DFT results

interstitial N at the coincidence interface of RuAl(110) with Si-terminated 3C-SiC(111), one solute per 1.64 nm² of interface, lattice-matched at 13:20 surface cells with a 16.1° twist, mismatch strain of 0.8% and -1.3% taken up by SiC by RPBE (remark: not checked against measurements; an idealized interface, with no sites tried inside the SiC) -> segregation energy from an interstitial site in bulk RuAl (negative if bound) (most stable site) -1.39 eV
interstitial B at a Σ9 (221)[1-10] symmetric tilt grain boundary in CsCl-prototype RuAl, one segregated atom for every 0.80 nm² of boundary by GGA-PBEsol (remark: not checked against measurements) -> segregation energy from an interstitial site in bulk RuAl (negative if bound) (most stable site) -1.75 eV